At the r²SCAN level, La2O (P4/mmm) shows a density of states within about 0.2 eV of the Fermi level of 0.923 states/eV per atom and a mean Fermi velocity of 4.170 10⁵ m/s.
According to HSE06, a (001)-cut slab of Cu4 Ni1 Pt4 (about 7 Å thick (on the ordered crystal's own axes), with Au for the outermost Cu) has a calculated band gap of 0.00 eV.
According to PBEsol, Cu1 Li4 Ni7 (Pm) has a density of states within about 0.4 eV of the Fermi level of 1.019 states/eV per atom, a spin polarisation near the Fermi level of -30.69 %, a largest spin moment on one atom of 0.410 μB and an energy of mixing from Ni7Cu5 and Ni7Li5 in the Pmm2 structure of -13.90 meV/atom.
At the PBEsol level, Co1 Mo1 Nb2 (Fm3̄m) shows a density of states within about 0.4 eV of the Fermi level of 0.836 states/eV per atom, a spin polarisation near the Fermi level of 18.03 % and a largest spin moment on one atom of 0.974 μB.
According to PBEsol, substitutional thallium on the indium site (Tl_In) in Ba3 In2 O6 (I4/mmm) (1 in 6) has a substitution energy of 2.31 eV.
According to r²SCAN, substitutional iron on the silicon site (Fe_Si) in akimotoite (MgSiO₃) (R3̄) (12.5% Fe) (remark: doubtful: the run may have ended in a false, metastable or unconverged electronic or spin state) has a net spin moment of the cell of 4 μB and a largest spin moment on one atom of 3.364 μB.
According to r²SCAN, substitutional zinc on the gallium site (Zn_Ga) (site 2 of 2) in ordered Ga₀.₆Al₀.₄As (Cm) (1 in 9) has a lattice constant a of 6.922 Å, a lattice constant b of 20.06 Å, a lattice constant c of 4.000 Å, a mean distance from the doped site to its 4 nearest neighbours of 2.441 Å and a change in volume per atom of -0.218 %.
According to rev-vdW-DF2, SnZnGe2O6 (C2/c) (remark: doubtful: it includes the strain energy of another functional's geometry) has a formation energy of -1.56 eV per atom.
At the r²SCAN level, a neutral tin-site vacancy (V_Sn) (site 4 of 7) in ordered Sn₀.₅Ge₀.₅ (R3m) (42-atom cell) shows a density of states within about 0.4 eV of the Fermi level of 0.197 states/eV per atom.
According to AM05, substitutional selenium on the bromine site (Se_Br) in Br6 Cs2 Mo1 (Fm3̄m) (1 in 24) (remark: doubtful: it includes the strain energy of another functional's geometry) has a substitution energy of 0.84 eV.
According to LDA, CaAl2Se2Te2 (Cccm) (remark: doubtful: it includes the strain energy of another functional's geometry) has a formation energy of -0.95 eV per atom.
At the HSE06 level, the (110) surface of FePd8 (I4/mmm) (11.6 Å film) (remark: doubtful: it includes the strain energy of another functional's geometry) shows a surface energy of 1.46 J/m².